According to r²SCAN, In3PAsSb (Cm, no. 8) has a min. optical phonon freq. at Γ (imag. as negative) of 32.82 cm⁻¹. At the GGA-PBEsol level, ordered LiNbSe1.5S0.5 (P3m1, no. 156) shows a min. optical phonon freq. at Γ (imag. as negative) of 49.24 cm⁻¹. According to GGA-PBEsol, MgCd2Zn4O7 (Cm) (+1% biaxial strain in the (001) plane, other dimensions held) has a min. optical phonon freq. at Γ (imag. as negative) of 35.18 cm⁻¹. At the HSE12s level, AlSrBaGe (Amm2, no. 38) shows a min. optical phonon freq. at Γ (imag. as negative) of 80.55 cm⁻¹. At the GGA-PBEsol level, MgCd2O3 (P-3m1) (+0.75% biaxial strain in the (0001) plane) shows a min. optical phonon freq. at Γ (imag. as negative) of 93.47 cm⁻¹, a mean κ_lat (T = 300 K) of 5.076 W/mK, a κ_lat ⊥ c at 300 K of 5.176 W/mK, a κ_L,c(300 K) of 4.877 W/mK and a mean κ_lat of the monoisotopic crystal at T = 300 K of 5.144 W/mK. At the vdW-DF-cx level, MgOF (C2/m, no. 12) shows a min. optical phonon freq. at Γ (imag. as negative) of 187.8 cm⁻¹. At the BEEF-vdW level, SnLi3 (Fm-3m, no. 225) (pressurized to 3 GPa) shows a min. optical phonon freq. at Γ (imag. as negative) of 262.8 cm⁻¹. According to r²SCAN, ordered MgNi2As0.5P1.5 (Amm2, no. 38) has a min. optical phonon freq. at Γ (imag. as negative) of 79.55 cm⁻¹. At the GGA-PBEsol level, MgBaS2O8 (R-3, no. 148) (-1.2% equibiaxial strain in (10-10)) shows a min. optical phonon freq. at Γ (imag. as negative) of 96.37 cm⁻¹, a mean clamped-ion dielectric constant of 2.829 and an isotropically averaged refractive index n(λ → ∞) of 1.682. At the SOGGA level, CsNO3 (Pmmn, no. 59) (+2% equibiaxial strain in (100)) shows a min. optical phonon freq. at Γ (imag. as negative) of 41.53 cm⁻¹, a mean clamped-ion dielectric constant of 2.512 and an isotropically averaged refractive index n(λ → ∞) of 1.585. Measurements on unstrained CsNO3 (hexagonal, P31) find a refractive index of 1.55. At the GGA-PBEsol level, CdBeSi2As4 (I-4, no. 82) (uniaxial strain ∥ [001]: -0.75%) shows a min. optical phonon freq. at Γ (imag. as negative) of 70.24 cm⁻¹. According to GGA-PBEsol, Ru3Pd3Ge2Si (P-6) has a min. optical phonon freq. at Γ (imag. as negative) of 50.27 cm⁻¹. At the PET-OMat-S (machine-learned potential) level, PtNi (P4/mmm, no. 123) (cell parameters taken from RuPt) shows a min. optical phonon freq. at Γ (imag. as negative) of 125.3 cm⁻¹. At the HSE level, AlFe3 (Fm-3m, no. 225) (+2% biaxial strain parallel to (001), zero out-of-plane strain) (remark: doubtful: the run may have ended in a false, metastable or unconverged electronic or spin state) shows a min. optical phonon freq. at Γ (imag. as negative) of -293.5 cm⁻¹. According to r²SCAN, Y4CdSe7 (Cm, no. 8) has a min. optical phonon freq. at Γ (imag. as negative) of 43.40 cm⁻¹, a mean clamped-ion dielectric constant of 7.620 and an isotropically averaged refractive index n(λ → ∞) of 2.760. According to rVV10, ordered In0.75Ga0.25Se0.5S0.5 (R3m, no. 160) (pressurized to 3 GPa) has a min. optical phonon freq. at Γ (imag. as negative) of 30.50 cm⁻¹.